First-principles data

Calculations on neutral antisite Sn on the Ge sublattice in orthorhombic ordered Sn$_{0.5}$Ge$_{0.5}$O$_2$ in Cmmm (24-atom host supercell) with DFT (PBE) yield an average displacement of first-nearest-neighbor atoms away from the defect site of 0.108 angstrom and a maximum host-atom displacement Δr$_{max}$ of 0.130 angstrom.